formula & space group & system & measured & method & result \\
\hline
Rh2NiSn & Fm-3m, No. 225 & - & saturation moment per atom 0.15 μB (L2_1 Heusler, 4.2 K, in 66 kOe field) & PBEsol & net magnetic moment μ 0.24 μB per atom \\
BiSbTe3 & - & sheet, +1% biaxial strain in its plane & - & GLLB-SC & calculated min. direct gap 1.594 eV \\
HfNbCN & P4/mmm & - & - & r2SCAN & average volume per atom 11.5 Å3/atom \\
NaCl-type HfC & - & +1.5% uniaxial deformation along [001] & unstrained HfC (cubic, Fm-3m): density 12.76 g/cm³ (theoretical (fully dense)) & PBEsol & density ρ 12.73 g cm⁻³; average nearest-neighbor distance ⟨dNN⟩ 2.303 Å; min. Hf–1NN distance 2.303 Å; longest Hf bond length in the first coordination shell 2.343 Å; avg. transverse strain εT -0.238 % \\